Computed values

CdI2-type silicon disulfide [P-3m1, No. 164] | r2SCAN+D4 | ΔE (vs. P6322 phase) -214.2 meV/atom